DFT results

DFT-r2SCAN predicts that interstitial B at the (211) twin boundary in θ-CuAl2 (solute concentration per unit boundary area: 2.71 nm⁻²) (remark: may include another fault beside the boundary; the solute changed the boundary's structure) has a closest B-Al approach of 2.16 angstrom, a closest B-Cu approach of 2.23 angstrom and a Δδn (normal expansion, relative to clean GB) of 0.11 angstrom. DFT-r2SCAN predicts that one B atom captured by the Co monovacancy in cubic CoAl (space group Pm-3m) (B adjacent to 8 Al and 6 Co) (remark: run without spin, though r2SCAN would give the crystal moments) has a d_min(B-Al) of 2.41 angstrom, a d_min(B-Co) of 2.84 angstrom and a distance from B to the nearest ideal Co lattice site (vacant) of 0.00 angstrom. DFT-r2SCAN predicts that interstitial B at the Σ3 (111)[1-10] STGB in CsCl-structured NiAl (solute concentration per unit boundary area: 3.52 nm⁻²) has a closest B-Al approach of 2.11 angstrom, a closest B-Ni approach of 2.21 angstrom, a net Bader charge of the B solute atom of -1.83 e and a Δδn (normal expansion, relative to clean GB) of 0.18 angstrom. DFT-r2SCAN gives B(i) in cubic Al3Sc (space group Pm-3m) (most stable position, B coordination: 4 Al + 2 Sc) a d_min(B-Al) of 2.07 angstrom, a d_min(B-Sc) of 2.22 angstrom and a shortest distance from B to any Al site of the undistorted host lattice of 2.04 angstrom. DFT-r2SCAN predicts that the Ti_Al + B_i defect complex in cubic Al (space group Fm-3m) (3.18 Å pair in a 108-site cell, 3 host atoms common to both first shells, B–Al coordination number 6) has a d_min(B-Al) of 2.11 angstrom. DFT-r2SCAN predicts that B trapped at a vacancy of Rh in RhAl (space group Pm-3m) (B next to 8 Al and 6 Rh) has a d_min(B-Al) of 2.48 angstrom, a d_min(B-Rh) of 3.03 angstrom and a distance from B to the nearest ideal Rh lattice site (vacant) of 0.00 angstrom.